DFT results

| Formula | Space group | Case | Theory | Remark | Result |
|---|---|---|---|---|---|
| B3N2P | I-4m2 | under an applied pressure of 10 GPa | DD-RSH-CAM | - | calculated minimum vertical band gap 2.665 eV |
| Na2Bi2O2SSe | P4mm | +1.5% uniaxial strain along [001], other dimensions held | OFR2 | - | ΔE vs. the undeformed cell 0.956 meV per atom; axial stress under uniaxial loading (tensile positive) 1.405 GPa |
| GeSi3O8 | Pmmm | - | GGA-PBEsol | - | ΔEf -2.50 eV per atom |
| PbPtSe | Pca21 | - | PET-MAD-S 1.6 (machine-learned potential) | - | incompressibility 96 GPa |
| V2Hf2CN3 | P4/mmm | - | r²SCAN | doubtful | largest local spin magnetic moment μ_spin 1.442 μ_B |
| Cd3ZnTe3S | Pmm2 | -1% uniaxial strain along [001] | PET-OMat-S (machine-learned potential) | without LO-TO splitting | highest-frequency Γ mode without LO–TO splitting 243 cm⁻¹ |
| Sc3LuO6 | R3 | - | MACE-MPA-0 (machine-learned potential) | - | ΔEf -3.71 eV per atom |
| Al3GaGd | Fmm2 | - | HISS | - | density of states within about 0.4 eV of the Fermi energy 0.392 states/eV per atom; electron spin polarization in an energy window around EF 1.79 %; largest local spin magnetic moment μ_spin 7.179 μ_B |
| SnPb2I6 | R-3m | - | rVV10 | - | ΔEf -0.96 eV per atom |
| Al4AuPt5Ca2 | Cmmm | - | GGA-PBEsol | - | calculated band gap 0.00 eV |
| K3Rb3OTe2 | Fmm2 | - | BEEF-vdW | - | mean atomic volume 38.3 Å^3/atom |
| WTaSe2Te2 | P3m1 | biaxial ε∥ = -1%, (0001) plane | HSE | - | calculated band gap 0.00 eV |
| PtIrPr | Imma | - | MVS | - | density of states within about 0.2 eV of the Fermi energy 0.892 states/eV per atom; electron spin polarization in an energy window around EF 37.88 %; largest local spin magnetic moment μ_spin 2.017 μ_B |
| Au9TiHf2 | P-3m1 | - | r²SCAN | - | calculated band gap 0.00 eV |
| SrBaC2O6 | Pm | - | vdW-DF3-opt2 | - | hole conductivity effective mass (directional harmonic mean) 2.321 m₀; G_Hill 22.36 GPa; Young's modulus (Voigt–Reuss–Hill average) 59.14 GPa; Γ-point frequency of the computational cell's topmost phonon branch 1411 cm⁻¹; Poisson's ratio (Voigt–Reuss–Hill average) 0.322; longitudinal wave velocity of the polycrystalline aggregate 4.631 km/s |
| Cu2Ca2AsSb | P-6m2 | biaxial ε∥ = +1.2%, (10-10) plane | r²SCAN | - | frequency of the lowest Γ-point optical mode (negative values denote imaginary frequencies) 67.04 cm⁻¹ |
| MgBa4Se5 | R-3m | - | mBEEF | - | mean atomic volume 33.3 Å^3/atom |
| PdTaHfSi2 | Cm | - | HSE | - | density of states within about 0.4 eV of the Fermi energy 0.247 states/eV per atom; ΔE_mix vs. Immm Hf2PdSi2 and Immm Ta2PdSi2 -17.08 meV per atom |
| CdCa3O4 | Pmmm | - | GGA-PBEsol | doubtful | hole conductivity effective mass (directional harmonic mean) 1.028 m₀ |
| ScAl4N5 | I-4m2 | - | GGA-PBEsol | - | G_Hill 81.86 GPa; Young's modulus (Voigt–Reuss–Hill average) 214.4 GPa; C11 359.5 GPa; C12 49.11 GPa; C13 152.0 GPa |
| Al2InTi3 | P4/mmm | - | LDA | - | ΔEf -0.37 eV per atom |
| SrLu2S2H4 | I4/mmm | - | GGA-PBEsol | - | G_Hill 58.75 GPa; Young's modulus (Voigt–Reuss–Hill average) 141.6 GPa; C11 166.1 GPa; C12 37.77 GPa; C13 46.72 GPa; C33 129.7 GPa |
| ScY2AgC | P4/mmm | - | GGA-PBEsol | - | incompressibility 87 GPa |
| Ni2Cu2PdSc | Imm2 | - | GGA-PBEsol | - | longitudinal wave velocity of the polycrystalline aggregate 5.660 km/s; polycrystalline transverse sound velocity 3.014 km/s; Debye temperature from elastic constants 428.8 K |
| B2 CoTi | Pm-3m | biaxial ε∥ = +1%, (110) plane | r²SCAN | - | theoretical density 6.569 g/cm3; mean NN distance 2.584 Å; shortest center-to-vertex distance in the Ti coordination polyhedron 2.584 Å; longest Ti–X distance (X = first-shell neighbor) 2.613 Å; lattice strain Δd/d0 of the (110) planes -0.695 % |
| IrLaCa2Sr | P4/mmm | - | GGA-PBEsol | - | ΔEf -0.24 eV per atom |
| AuLiCl2 | I-42d | at the lattice parameters of LiAgCl2 | PBE0 | - | calculated band gap 3.24 eV |
| Ga2In2AsP3 | C2 | - | r²SCAN | - | ΔEf -0.43 eV per atom |
| TlMgCuS2 | P2/c | at 1.5 GPa | DD-RSH-CAM | - | calculated band gap 2.93 eV |
| Na2CdI4 | Cmmm | - | r2SCAN+D4 | - | electron effective mass m* 0.55 m₀ |
| SnTiS2Te2 | C2 | at the lattice parameters of WSnS2Te2 | TM | - | calculated band gap 0.40 eV |
| B2NP | P-4m2 | under an applied pressure of 4 GPa | HSE | - | calculated band gap 1.27 eV |